{"formula": "diamond-structure Ge (Fd-3m) in which Ga replaces 1.85% of the atoms (N_Ga = 8.1×10²⁰ cm⁻³)", "case": "neutral dopants on a regular lattice, r2SCAN cell of the dopant-free crystal, SOC off, L valley used for the CBM", "xc": "LAK on r2SCAN geometries", "remark": "the same calculation in HSE06 missed its lab check", "Moss–Burstein shift from rigid-band doping of the pure host to the same hole concentration [eV]": 0.660, "optical effective mass of the undoped host at the same hole concentration in the rigid-band approximation [m₀]": 0.303, "unscreened plasmon energy of the undoped host at matched hole density in the rigid-band approximation (RBA) [eV]": 1.92}
{"formula": "β-Ga2O3 (C2/m) with Ce on 4.17% of the Ga sites (1.6×10²¹ cm⁻³)", "case": "periodic array of neutral dopants, site beside 6 O, at the undoped r2SCAN lattice, site symmetry m, no spin-orbit coupling", "xc": "r²SCAN", "remark": "the same calculation in HSE06 missed its lab check; dopant states pin the Fermi level, so the carrier count is an estimate", "absorption-edge blueshift of the pristine host in the rigid-band approximation (RBA) at equivalent electron doping [eV]": 0.571, "optical effective mass m*_opt from rigidly filling the undoped host's conduction band with as many electrons [m₀]": 0.344, "unscreened ħω_p (undoped host, rigid bands, same electron concentration) [eV]": 1.13}
{"formula": "β-Ga2O3 (C2/m) with 8.33% Ta occupancy of the Ga sublattice (N_Ta = 3.2×10²¹ cm⁻³)", "case": "neutral dopant in a periodic supercell, site coordinated by 6 O, undoped r2SCAN lattice parameters, without SOC", "xc": "HSE06 on r2SCAN geometries", "remark": "this method missed its lab check; dopant states pin the Fermi level, so the carrier count is an estimate", "absorption-edge blueshift of the pristine host in the rigid-band approximation (RBA) at equivalent electron doping [eV]": 1.573, "optical effective mass m*_opt from rigidly filling the undoped host's conduction band with as many electrons [m₀]": 0.498, "unscreened ħω_p (undoped host, rigid bands, same electron concentration) [eV]": 2.37}
{"formula": "InAs (F-43m) at a substitutional Cd doping level of 5.6×10²⁰ cm⁻³ (In-site dopant fraction x = 3.12%)", "case": "neutral dopant repeated periodically, cell clamped at the dopant-free r2SCAN+rVV10 lattice, SO coupling ignored", "xc": "LAK on r2SCAN geometries", "remark": "the same calculation in HSE06 missed its lab check", "increase in the optical gap ΔEg,opt [eV]": 0.336, "m*h,opt [m₀]": 0.494, "plasma energy Ep without background dielectric screening [eV]": 1.25}
{"formula": "InAs (F-43m) at a substitutional Ge doping level of 2.8×10²⁰ cm⁻³ (In-site dopant fraction x = 1.56%)", "case": "neutral dopant repeated periodically, cell clamped at the dopant-free r2SCAN+rVV10 lattice, SO coupling ignored", "xc": "LAK on r2SCAN geometries", "remark": "the same calculation in HSE06 missed its lab check; the sampled k-points may miss some valleys", "absorption-edge upshift ΔE (undoped host + jellium, same electron concentration n) [eV]": 1.149, "Drude effective mass of the pure host with as many conduction electrons on a homogeneous positive background [m₀]": 0.242, "unscreened ħω_p (undoped host, same electron count, jellium background) [eV]": 1.26}
{"formula": "β-Ga2O3 (C2/m) with F on 1.67% of the O sites (9.5×10²⁰ cm⁻³)", "case": "periodic array of neutral dopants, site beside 3 Ga (1 of them tetrahedral), at the undoped r2SCAN lattice, site symmetry m, no spin-orbit coupling", "xc": "HSE06 on r2SCAN geometries", "remark": "this method missed its lab check; another form is close in energy, and other methods may prefer it", "absorption-edge blueshift of the pristine host in the rigid-band approximation (RBA) at equivalent electron doping [eV]": 1.058, "optical effective mass m*_opt from rigidly filling the undoped host's conduction band with as many electrons [m₀]": 0.413, "unscreened ħω_p (undoped host, rigid bands, same electron concentration) [eV]": 1.78}
{"formula": "InGaZnO4 (R3m) containing 3.1×10²¹ cm⁻³ of Hf_Zn defects (25% of Zn sites)", "case": "gallium and zinc occupying different crystal layers, neutral dopant superlattice, r2SCAN cell parameters of the undoped host, SOC excluded", "xc": "r²SCAN", "remark": "the same calculation in HSE06 missed its lab check", "absorption-edge blueshift of the pristine host in the rigid-band approximation (RBA) at equivalent electron doping [eV]": 2.686, "optical effective mass m*_opt from rigidly filling the undoped host's conduction band with as many electrons [m₀]": 0.797, "unscreened ħω_p (undoped host, rigid bands, same electron concentration) [eV]": 3.26}
{"formula": "GaN (space group P6_3mc) doped with 9.2×10²⁰ cm⁻³ of O replacing 2.08% of the N atoms", "case": "periodic neutral impurities, r2SCAN lattice of the undoped host, spin-orbit coupling neglected", "xc": "HSE06 on r2SCAN geometries", "remark": "this method missed its lab check", "absorption-edge blueshift of the pristine host in the rigid-band approximation (RBA) at equivalent electron doping [eV]": 1.324, "optical effective mass m*_opt from rigidly filling the undoped host's conduction band with as many electrons [m₀]": 0.406, "unscreened ħω_p (undoped host, rigid bands, same electron concentration) [eV]": 1.76}
{"formula": "β-Ga2O3 (C2/m) with 2.78% I occupancy of the O sublattice (N_I = 1.6×10²¹ cm⁻³)", "case": "periodic array of neutral dopants, site beside 3 Ga (1 of them tetrahedral), at the undoped r2SCAN lattice, no spin-orbit coupling", "xc": "HSE06 on r2SCAN geometries", "remark": "this method missed its lab check; forms that distort the whole host were lower", "absorption-edge blueshift of the pristine host in the rigid-band approximation (RBA) at equivalent electron doping [eV]": 1.395, "optical effective mass m*_opt from rigidly filling the undoped host's conduction band with as many electrons [m₀]": 0.466, "unscreened ħω_p (undoped host, rigid bands, same electron concentration) [eV]": 2.17}
{"formula": "InP (F-43m) with Si on 3.12% of the In sites (6.1×10²⁰ cm⁻³)", "case": "periodic array of neutral dopants, at the undoped r2SCAN+rVV10 lattice, no spin-orbit coupling", "xc": "HSE06 on r2SCAN geometries", "remark": "this method missed its lab check", "absorption-edge blueshift of the pristine host in the rigid-band approximation (RBA) at equivalent electron doping [eV]": 1.084, "optical effective mass m*_opt from rigidly filling the undoped host's conduction band with as many electrons [m₀]": 0.268, "unscreened ħω_p (undoped host, rigid bands, same electron concentration) [eV]": 1.78}
{"formula": "InAs (F-43m) with Ge on 3.12% of the In sites (5.6×10²⁰ cm⁻³)", "case": "periodic array of neutral dopants, at the undoped r2SCAN+rVV10 lattice, no spin-orbit coupling", "xc": "r²SCAN", "remark": "the same calculation in HSE06 missed its lab check", "absorption-edge blueshift of the pristine host in the rigid-band approximation (RBA) at equivalent electron doping [eV]": 1.426, "optical effective mass m*_opt from rigidly filling the undoped host's conduction band with as many electrons [m₀]": 0.237, "unscreened ħω_p (undoped host, rigid bands, same electron concentration) [eV]": 1.80}
{"formula": "GaAs (F-43m) at a substitutional Te doping level of 8.1×10²⁰ cm⁻³ (As-site dopant fraction x = 3.7%)", "case": "periodic neutral impurities, r2SCAN lattice of the undoped host, spin-orbit coupling neglected", "xc": "r²SCAN", "remark": "the same calculation in HSE06 missed its lab check; the sampled k-points may miss some valleys", "absorption-edge upshift ΔE (undoped host + jellium, same electron concentration n) [eV]": 0.814, "Drude effective mass of the pure host with as many conduction electrons on a homogeneous positive background [m₀]": 0.204, "unscreened ħω_p (undoped host, same electron count, jellium background) [eV]": 2.35}
{"formula": "InGaZnO4 (R3m) with H on 2.78% of the O sites (1.4×10²¹ cm⁻³)", "case": "crystal with Ga and Zn in separate layers, periodic array of neutral dopants, site beside 1 Ga and 3 Zn, at the undoped r2SCAN lattice, site symmetry m, no spin-orbit coupling", "xc": "r²SCAN", "remark": "the same calculation in HSE06 missed its lab check", "absorption-edge blueshift of the pristine host in the rigid-band approximation (RBA) at equivalent electron doping [eV]": 1.350, "optical effective mass m*_opt from rigidly filling the undoped host's conduction band with as many electrons [m₀]": 0.467, "unscreened ħω_p (undoped host, rigid bands, same electron concentration) [eV]": 2.01}
{"formula": "InGaZnO4 (R3m) containing 3.1×10²¹ cm⁻³ of Hf_Ga defects (25% of Ga sites)", "case": "gallium and zinc occupying different crystal layers, neutral dopant superlattice, r2SCAN cell parameters of the undoped host, SOC excluded", "xc": "r²SCAN", "remark": "the same calculation in HSE06 missed its lab check", "absorption-edge blueshift of the pristine host in the rigid-band approximation (RBA) at equivalent electron doping [eV]": 1.984, "optical effective mass m*_opt from rigidly filling the undoped host's conduction band with as many electrons [m₀]": 0.659, "unscreened ħω_p (undoped host, rigid bands, same electron concentration) [eV]": 2.53}
{"formula": "InP (F-43m) at a substitutional Be doping level of 7.3×10²⁰ cm⁻³ (In-site dopant fraction x = 3.7%)", "case": "neutral dopant repeated periodically, cell clamped at the dopant-free r2SCAN+rVV10 lattice, SO coupling ignored", "xc": "HSE06 on r2SCAN geometries", "remark": "this method missed its lab check", "increase in the optical gap ΔEg,opt [eV]": 0.369, "m*h,opt [m₀]": 0.507, "plasma energy Ep without background dielectric screening [eV]": 1.41}
{"formula": "InP (F-43m) at a substitutional Mg doping level of 3.1×10²⁰ cm⁻³ (In-site dopant fraction x = 1.56%)", "case": "neutral dopant repeated periodically, cell clamped at the dopant-free r2SCAN+rVV10 lattice, SO coupling ignored", "xc": "TASK on r2SCAN geometries", "remark": "the same calculation in HSE06 missed its lab check", "Moss–Burstein shift from rigid-band doping of the pure host to the same hole concentration [eV]": 0.213, "optical effective mass of the undoped host at the same hole concentration in the rigid-band approximation [m₀]": 0.487, "unscreened plasmon energy of the undoped host at matched hole density in the rigid-band approximation (RBA) [eV]": 0.932}
{"formula": "GaAs (F-43m) at a substitutional Sn doping level of 3.4×10²⁰ cm⁻³ (Ga-site dopant fraction x = 1.56%)", "case": "periodic neutral impurities, r2SCAN lattice of the undoped host, spin-orbit coupling neglected", "xc": "r²SCAN", "remark": "the same calculation in HSE06 missed its lab check; the sampled k-points may miss some valleys", "absorption-edge upshift ΔE (undoped host + jellium, same electron concentration n) [eV]": 0.663, "Drude effective mass of the pure host with as many conduction electrons on a homogeneous positive background [m₀]": 0.176, "unscreened ħω_p (undoped host, same electron count, jellium background) [eV]": 1.64}
{"formula": "InGaZnO4 (R3m) containing 1.4×10²¹ cm⁻³ of Sb_Zn defects (11.1% of Zn sites)", "case": "gallium and zinc occupying different crystal layers, neutral dopant superlattice, r2SCAN cell parameters of the undoped host, SOC excluded", "xc": "LAK on r2SCAN geometries", "remark": "the same calculation in HSE06 missed its lab check", "absorption-edge blueshift of the pristine host in the rigid-band approximation (RBA) at equivalent electron doping [eV]": 1.323, "optical effective mass m*_opt from rigidly filling the undoped host's conduction band with as many electrons [m₀]": 0.466, "unscreened ħω_p (undoped host, rigid bands, same electron concentration) [eV]": 2.01}
{"formula": "GaAs (F-43m) at a substitutional Zn doping level of 8.1×10²⁰ cm⁻³ (Ga-site dopant fraction x = 3.7%)", "case": "periodic neutral impurities, r2SCAN lattice of the undoped host, spin-orbit coupling neglected", "xc": "LAK on r2SCAN geometries", "remark": "the same calculation in HSE06 missed its lab check", "Moss–Burstein shift from rigid-band doping of the pure host to the same hole concentration [eV]": 0.454, "optical effective mass of the undoped host at the same hole concentration in the rigid-band approximation [m₀]": 0.431, "unscreened plasmon energy of the undoped host at matched hole density in the rigid-band approximation (RBA) [eV]": 1.61}
{"formula": "β-Ga2O3 (C2/m) with Ge on 8.33% of the Ga sites (3.2×10²¹ cm⁻³)", "case": "periodic array of neutral dopants, site beside 4 O, at the undoped r2SCAN lattice, site symmetry m, no spin-orbit coupling", "xc": "LAK on r2SCAN geometries", "remark": "the same calculation in HSE06 missed its lab check; another form is close in energy, and other methods may prefer it", "absorption-edge blueshift of the pristine host in the rigid-band approximation (RBA) at equivalent electron doping [eV]": 1.893, "optical effective mass m*_opt from rigidly filling the undoped host's conduction band with as many electrons [m₀]": 0.587, "unscreened ħω_p (undoped host, rigid bands, same electron concentration) [eV]": 2.73}
{"formula": "O-substituted GaN (P63mc, N-site dopant fraction 2.78%, dopant concentration 1.2×10²¹ cm⁻³)", "case": "periodic neutral impurities, r2SCAN lattice of the undoped host, spin-orbit coupling neglected", "xc": "r²SCAN", "remark": "the same calculation in HSE06 missed its lab check", "absorption-edge blueshift of the pristine host in the rigid-band approximation (RBA) at equivalent electron doping [eV]": 1.526, "optical effective mass m*_opt from rigidly filling the undoped host's conduction band with as many electrons [m₀]": 0.463, "unscreened ħω_p (undoped host, rigid bands, same electron concentration) [eV]": 1.91}
{"formula": "Mo-substituted ZnO (P63mc, Zn-site dopant fraction 2.78%, dopant concentration 1.2×10²¹ cm⁻³)", "case": "neutral dopant in a 3m configuration, repeated periodically, cell clamped at the dopant-free r2SCAN lattice, SO coupling ignored", "xc": "TASK on r2SCAN geometries", "remark": "the same calculation in HSE06 missed its lab check; dopant states pin the Fermi level, so the carrier count is an estimate", "absorption-edge blueshift of the pristine host in the rigid-band approximation (RBA) at equivalent electron doping [eV]": 1.694, "optical effective mass m*_opt from rigidly filling the undoped host's conduction band with as many electrons [m₀]": 0.522, "unscreened ħω_p (undoped host, rigid bands, same electron concentration) [eV]": 2.30}
{"formula": "crystalline InGaZnO4 (R3m) containing 7.7×10²⁰ cm⁻³ of substitutional Ge on 6.25% of the Zn positions", "case": "gallium and zinc occupying different crystal layers, neutral dopant superlattice, r2SCAN cell parameters of the undoped host, SOC excluded", "xc": "TASK on r2SCAN geometries", "remark": "the same calculation in HSE06 missed its lab check", "absorption-edge blueshift of the pristine host in the rigid-band approximation (RBA) at equivalent electron doping [eV]": 1.362, "optical effective mass m*_opt from rigidly filling the undoped host's conduction band with as many electrons [m₀]": 0.507, "unscreened ħω_p (undoped host, rigid bands, same electron concentration) [eV]": 2.04}
{"formula": "InGaZnO4 (R3m) containing 3.1×10²¹ cm⁻³ of Ta_Zn defects (25% of Zn sites)", "case": "Ga and Zn ordered into separate layers, periodic C1h impurity centers in the neutral charge state, lattice vectors from r2SCAN before doping, SOC off", "xc": "TASK on r2SCAN geometries", "remark": "the same calculation in HSE06 missed its lab check; another form is close in energy, and other methods may prefer it; dopant states pin the Fermi level, so the carrier count is an estimate", "absorption-edge blueshift of the pristine host in the rigid-band approximation (RBA) at equivalent electron doping [eV]": 2.366, "optical effective mass m*_opt from rigidly filling the undoped host's conduction band with as many electrons [m₀]": 0.721, "unscreened ħω_p (undoped host, rigid bands, same electron concentration) [eV]": 3.04}
{"formula": "diamond-structure Ge (Fd-3m) in which Ga replaces 0.463% of the atoms (N_Ga = 2.0×10²⁰ cm⁻³)", "case": "neutral dopants on a regular lattice, r2SCAN cell of the dopant-free crystal, SOC off, L valley used for the CBM", "xc": "LAK on r2SCAN geometries", "remark": "the same calculation in HSE06 missed its lab check", "Moss–Burstein shift from rigid-band doping of the pure host to the same hole concentration [eV]": 0.282, "optical effective mass of the undoped host at the same hole concentration in the rigid-band approximation [m₀]": 0.268, "unscreened plasmon energy of the undoped host at matched hole density in the rigid-band approximation (RBA) [eV]": 1.02}
{"formula": "GaAs (F-43m) with C on 3.12% of the As sites (6.9×10²⁰ cm⁻³)", "case": "periodic array of neutral dopants, at the undoped r2SCAN lattice, no spin-orbit coupling", "xc": "TASK on r2SCAN geometries", "remark": "the same calculation in HSE06 missed its lab check", "increase in the optical gap ΔEg,opt [eV]": 0.194, "m*h,opt [m₀]": 0.410, "plasma energy Ep without background dielectric screening [eV]": 1.52}
{"formula": "InAs (F-43m) at a substitutional C doping level of 5.6×10²⁰ cm⁻³ (As-site dopant fraction x = 3.12%)", "case": "neutral dopant repeated periodically, cell clamped at the dopant-free r2SCAN+rVV10 lattice, SO coupling ignored", "xc": "HSE06 on r2SCAN geometries", "remark": "this method missed its lab check", "increase in the optical gap ΔEg,opt [eV]": 0.277, "m*h,opt [m₀]": 0.460, "plasma energy Ep without background dielectric screening [eV]": 1.29}
{"formula": "InAs (space group F-43m) doped with Se to 1.1×10²¹ cm⁻³ (6.25% substitution of As)", "case": "neutral dopant repeated periodically, cell clamped at the dopant-free r2SCAN+rVV10 lattice, SO coupling ignored", "xc": "r²SCAN", "remark": "the same calculation in HSE06 missed its lab check; the sampled k-points may miss some valleys", "absorption-edge upshift ΔE (undoped host + jellium, same electron concentration n) [eV]": 1.555, "Drude effective mass of the pure host with as many conduction electrons on a homogeneous positive background [m₀]": 0.256, "unscreened ħω_p (undoped host, same electron count, jellium background) [eV]": 2.45}
{"formula": "InP (F-43m) at a substitutional S doping level of 3.1×10²⁰ cm⁻³ (P-site dopant fraction x = 1.56%)", "case": "neutral dopant repeated periodically, cell clamped at the dopant-free r2SCAN+rVV10 lattice, SO coupling ignored", "xc": "LAK on r2SCAN geometries", "remark": "the same calculation in HSE06 missed its lab check", "absorption-edge blueshift of the pristine host in the rigid-band approximation (RBA) at equivalent electron doping [eV]": 0.810, "optical effective mass m*_opt from rigidly filling the undoped host's conduction band with as many electrons [m₀]": 0.280, "unscreened ħω_p (undoped host, rigid bands, same electron concentration) [eV]": 1.23}
{"formula": "GaAs (F-43m) with Be on 3.12% of the Ga sites (6.9×10²⁰ cm⁻³)", "case": "periodic array of neutral dopants, at the undoped r2SCAN lattice, no spin-orbit coupling", "xc": "r²SCAN", "remark": "the same calculation in HSE06 missed its lab check", "Moss–Burstein shift from rigid-band doping of the pure host to the same hole concentration [eV]": 0.417, "optical effective mass of the undoped host at the same hole concentration in the rigid-band approximation [m₀]": 0.409, "unscreened plasmon energy of the undoped host at matched hole density in the rigid-band approximation (RBA) [eV]": 1.52}
{"formula": "Ge (Fd-3m) with P on 3.12% of the Ge sites (1.4×10²¹ cm⁻³)", "case": "periodic array of neutral dopants, at the undoped r2SCAN lattice, no spin-orbit coupling, conduction band edge taken at L", "xc": "r²SCAN", "remark": "the same calculation in HSE06 missed its lab check", "absorption-edge blueshift of the pristine host in the rigid-band approximation (RBA) at equivalent electron doping [eV]": 0.639, "optical effective mass m*_opt from rigidly filling the undoped host's conduction band with as many electrons [m₀]": 0.202, "unscreened ħω_p (undoped host, rigid bands, same electron concentration) [eV]": 3.05}
{"formula": "InAs (F-43m) at a substitutional Se doping level of 5.6×10²⁰ cm⁻³ (As-site dopant fraction x = 3.12%)", "case": "neutral dopant repeated periodically, cell clamped at the dopant-free r2SCAN+rVV10 lattice, SO coupling ignored", "xc": "r²SCAN", "remark": "the same calculation in HSE06 missed its lab check; the sampled k-points may miss some valleys", "absorption-edge upshift ΔE (undoped host + jellium, same electron concentration n) [eV]": 1.417, "Drude effective mass of the pure host with as many conduction electrons on a homogeneous positive background [m₀]": 0.237, "unscreened ħω_p (undoped host, same electron count, jellium background) [eV]": 1.80}